Simulation summary

1. V₃Li₂O₇ (space group Fmmm, orthorhombic): PBE+U unit cell dimension a 5.845 Å, unit cell dimension b 11.31 Å, c-axis length 15.99 Å
2. Ca₄KAsO₃ (space group P6̄m2, hexagonal), -1% biaxial strain parallel to (101̄0): HSE06@PBE calculated bandgap energy 2.02 eV